DFT results

Task: estimate the MACE-MPA-0 (machine-learned potential) result for L12 Fe$_{3}$Pt [Pm$\bar{3}$m, cubic] (+1% biaxial strain parallel to (111)).
Answer: strain energy per atom 2.478 meV per atom and average in-plane stress (tensile positive) 2.976 GPa

Q: What does PET-MAD-S 1.6+D3(BJ) (machine-learned potential) give for tetragonal Mg$_{2}$CdZnTe$_{4}$ [I$\bar{4}$2m, tetragonal] (+2% biaxial strain parallel to (001))?
A: The strain energy per atom is 3.034 meV per atom and the average in-plane stress (tensile positive) is 0.750 GPa.